Computed values

Hf2ZrTiSe8 (P2), biaxially strained by -0.8% in the (100) plane by r2SCAN+D3(BJ) -> energy relative to the unstrained cell 1.625 meV/atom, mean in-plane stress, positive in tension -1.227 GPa
Zr3Rh2PdAlIn2 (Amm2), biaxially strained by -2% in the (001) plane by r2SCAN meta-GGA (remark: doubtful) -> energy relative to the unstrained cell 9.622 meV/atom
Tl4SnSe8 (R3m), -1.5% uniaxial deformation along [0001] by r2SCAN meta-GGA -> energy relative to the unstrained cell 1.055 meV/atom, uniaxial stress, positive in tension -0.738 GPa
LaY3Hf4O14 (R-3m), -1.5% biaxial strain parallel to (0001), zero out-of-plane strain by PET-MAD-S 1.6+D3(BJ) (machine-learned potential) -> energy relative to the unstrained cell 8.448 meV/atom, mean in-plane stress, positive in tension -7.085 GPa
WNiP (P-62m), -3.6% uniaxial strain along [0001], other dimensions held by MACE-MPA-0 (machine-learned potential) -> energy relative to the unstrained cell 17.90 meV/atom, uniaxial stress, positive in tension -14.41 GPa
Zr3Pt2NiGe3 (P3m1), +1% biaxial strain parallel to (11-20), zero out-of-plane strain by PET-OMAD-S (machine-learned potential) -> energy relative to the unstrained cell 3.716 meV/atom, mean in-plane stress, positive in tension 3.180 GPa
Hf4CoP (P4/mcc), -0.75% uniaxial deformation along [001] by r2SCAN meta-GGA (remark: doubtful) -> energy relative to the unstrained cell 0.637 meV/atom
Zn2GaAl (C2/m), biaxially strained by +2.4% in the (001) plane by DFT (PBEsol) (remark: doubtful) -> energy relative to the unstrained cell 4.184 meV/atom
Y6CoBiSb (P-6), +3% biaxial strain parallel to (10-10), zero out-of-plane strain by DFT (PBEsol) -> energy relative to the unstrained cell 19.33 meV/atom, mean in-plane stress, positive in tension 3.698 GPa
TiPdGe (Pnma), +0.5% uniaxial deformation along [001] by MACE-MPA-0 (machine-learned potential) -> energy relative to the unstrained cell 0.212 meV/atom, uniaxial stress, positive in tension 0.872 GPa
SrAg2SnS4 (I222), uniaxial strain ∥ [010]: -2.4%, transverse dimensions constant by BLYP -> energy relative to the unstrained cell 0.922 meV/atom, uniaxial stress, positive in tension -0.473 GPa
NaNbO3 (P4mm), shear strain of +3.6% between the [001] and [110] directions by r2SCAN meta-GGA -> energy relative to the unstrained cell 2.092 meV/atom, shear stress 1.865 GPa